First-principles data

compound, system, method, remark, lowest formation energy plus long-range migration barrier (charge +1) [eV]
H interstitial in amorphous In-Sn-Zn-O (In:Sn:Zn = 3:1:2), "mean over samples, EF = E_CBM, vs. ½H₂", DD-PBE0, "a learned potential made the glass; the activation energy is too high, to judge by measurements on In-Ga-Zn oxides", 0.16